When a dilute N solute on S's site in Sc4GeS2 in Cmcm is calculated with r²SCAN, the solution energy at the solubility limit is 0.64 eV and the solute misfit volume is -14.5 Å³ per solute atom.
When the (H_i–V_Al) defect complex in theta-aluminum oxide is calculated with r²SCAN (remark: v_Al(-3) may not be converged), the binding energy E_b (> 0 is attractive) for V_Al^-3 + H_i^+1 -> (V_Al-H_i)^-2 is 3.14 eV.
When a random alloy of GdV0.875Ti0.125O3 in Pnma is calculated with r2SCAN+U, the heat of mixing is -4.4 meV per atom, the symmetric Margules parameter W is -0.202 eV per shared site, the net spin moment m_s is 1.03 μB per atom, the mass per unit volume is 7.35 g cm⁻³ and the relative volume of mixing ΔV_mix/V_Vegard is -0.1 %.
We ran r²SCAN on the (100) surface of SmRhZn in Pnma (ending in Sm over Zn) and found that its E_surf is 1.33 J/m2.
When O_i in high-temperature lanthanum borate (at the chemical potential limit most favorable to the defect) is calculated with r2SCAN with HSE06 band edges (remark: further charges may be stable), the defect formation energy E^f for a mid-gap Fermi level is -0.18 eV.
When N_Se in t-selenium is calculated with r2SCAN+rVV10 with HSE06 band edges, the (0/+1) thermodynamic transition level above the valence band edge is 0.19 eV, the donor ionization energy (0/+1) is 1.38 eV, the acceptor ionization energy (-1/0) is 0.60 eV and the (-1/0) thermodynamic transition level below the conduction band edge is 0.97 eV.
We ran r2SCAN with HSE06 band edges on F on O's site in BiSnSbO6 in P-31c (in the growth that favours it most) and found that its defect formation energy at the valence band maximum (q = +1) is -1.29 eV and its defect formation energy at the valence band maximum (q = -1) is 4.23 eV.
When Sb_Ge in ZrK2Ge2O7 in C2/c is calculated with r2SCAN with HSE06 band edges (remark: further charges may be stable), the (-1/+1) thermodynamic transition level above the valence band edge is 3.70 eV and the (-1/+1) thermodynamic transition level below the conduction band edge is 2.24 eV.
We ran r²SCAN on the (11-20) surface of Ga2Mn3Tb3Si in P-62m (2 Mn termination above Ga2Si) and found that its WF is 3.94 eV.
We ran r²SCAN on P on Se's site next to a vacancy of Se in 2H-WSe2 in P63/mmc (remark: at or just beyond a band edge in HSE06) and found that its (0/+1) thermodynamic transition level above the valence band edge is -0.17 eV.
We ran r2SCAN+rVV10 with HSE06 band edges on V_Se in Te2Se in P63mc (remark: further charges may be stable) and found that its 300 K emission peak width (FWHM) for capture of a VBM hole by the 0 charge state is 0.26 eV.
When the (111) surface of InNi4Y in F-43m (half a plane of In termination above 3 Ni) is calculated with r²SCAN, the WF is 4.28 eV.
When the (001) surface of Mg2Si5N8 in Cc (ending in Si over Mg and, on the other side, ending in Si over N) is calculated with r²SCAN, the mean surface energy γ is 2.50 J/m2 and the average of the principal surface stresses (mean of both faces, tension positive) is 1.4 N/m.
When neutral V_Ti in titanium(II) sulfide (TiS) in P-6m2 (Ti-rich chemical potentials) is calculated with r²SCAN, the E_form is 2.94 eV.
We ran r2SCAN+U on the (10-12) surface of MoCr2Ba3O9 in P63/mmc (half a plane of Ba termination above BaO2, from the bulk band edges) and found that its conduction band minimum below the vacuum level is 1.83 eV.
When the (100) surface of MnFeP2O8 in Pmn21 (2 O termination above MnFeP2O4) is calculated with r2SCAN+U, the outward shift δz of outer O atoms with respect to mid-slab is -0.09 Å.
When Ni on Mg's site in MgCdO2 in R3m is calculated with r2SCAN with HSE06 band edges (remark: further charges may be stable), the number of unpaired spins in charge state +1 is 3 and the number of unpaired spins in charge state 0 is 2.
When the (10-10) surface of cesium nickel trichloride (CsNiCl3) in P63/mmc (Cs termination above Cl) is calculated with r2SCAN+U+rVV10, the E_surf is 0.23 J/m2.
We ran r2SCAN with HSE06 band edges on Fe_Nb in NbGaSr2O6 in I4/m (remark: further charges may be stable) and found that its ZPL (e⁻ capture at q = -1) is 2.77 eV, its d_FC (electron capture, initial charge state -1) is 1.11 eV, its mean phonon energy ħω for electron capture at q = -1 is 75 meV, its Huang–Rhys factor (lower bound) for electron capture in the -1 charge state is 14.9, its classical electron capture barrier ΔE_b (initial charge -1) is 0.62 eV and its peak photon energy emitted if electron capture by the -1 charge state is radiative is 1.66 eV.
We ran r2SCAN with HSE06 band edges on Se_Te in RuAsTe in P21/c (at the chemical potential limit most favorable to the defect) and found that its defect formation energy E^f for a mid-gap Fermi level is 0.22 eV.
We ran r2SCAN with HSE06 band edges on F_O in Zn3Ca3Te2O12 in Ia-3d (at the chemical potential limit most favorable to the defect) (remark: further charges may be stable) and found that its defect formation energy at the valence band maximum (q = +1) is -1.69 eV, its defect formation energy at the valence band maximum (q = 0) is 1.66 eV and its defect formation energy at the valence band maximum (q = -1) is 4.97 eV.
When Li_Zn in ZnCd2MgSe4 in I-4 (at the chemical potential limit most favorable to the defect) is calculated with r2SCAN+rVV10 with HSE06 band edges (remark: further charges may be stable), the defect formation energy E^f for a mid-gap Fermi level is 0.32 eV.
When the (100) surface of Sr2ZnO3 in Pnma (ending in Sr over O) is calculated with r²SCAN, the filled surface-state level above E_v is 0.37 eV, the lowest empty surface level below the bottom of the conduction band is 0.46 eV and the direction-averaged surface stress (tensile positive) is 0.1 N/m.
We ran r²SCAN on the (10-11) surface of CaMg3(CO3)4 in R32 (ending in O over O and Mg, from the bulk band edges) and found that its ionisation energy is 7.15 eV.
When Pm_Cu in CuBaSeF in P4/nmm (at the chemical potential limit most favorable to the defect) is calculated with r2SCAN with HSE06 band edges, the defect formation energy at the valence band maximum (q = +2) is 2.34 eV, the defect formation energy at the valence band maximum (q = +1) is 3.87 eV, the defect formation energy at the valence band maximum (q = 0) is 5.50 eV, the defect formation energy at the valence band maximum (q = -1) is 7.61 eV, the defect formation energy at the valence band maximum (q = -2) is 9.87 eV and the defect formation energy at the valence band maximum (q = -3) is 12.50 eV.
When the (001) surface of Sr2GdRuO6 in P21/c (ending in O over 2 Sr, from the bulk band edges) is calculated with r²SCAN, the ionisation energy is 3.62 eV.
We ran r2SCAN with HSE06 band edges on H_i in SnGa4S7 in Pc and found that its (-1/+1) thermodynamic transition level above the valence band edge is 1.99 eV and its (-1/+1) thermodynamic transition level below the conduction band edge is 1.26 eV.
We ran HSE06 on Mg on Cu's site in Cu2CdGeTe3S in Cm and found that its (0/+1) thermodynamic transition level above the valence band edge is 0.74 eV and its donor ionization energy (0/+1) is 0.02 eV.
When the (P_Si–O_N) defect complex in β-silicon nitride in P63/m is calculated with PBE0, the binding energy E_b (> 0 is attractive) for O_N^+1 + P_Si^+1 -> (O_N-P_Si)^+2 is -1.30 eV.
When a self-trapped hole in SiSe2 in I-42d is calculated with r2SCAN+rVV10 (remark: no self-trapped carrier was found), the trapping energy is 0.00 eV.
When the dilute limit of Co doping in ZnCu2Zr in Fm-3m is calculated with r²SCAN (remark: it replaces Cu), the solution energy at the solubility limit is 0.24 eV, the solute misfit volume is -0.3 Å³ per solute atom and the magnetic moment of the solute atom is 1.7 μ_B.
When the (100) surface of PdSrSi in P213 (Pd termination above Sr) is calculated with r²SCAN, the direction-averaged surface stress (tensile positive) is 0.5 N/m.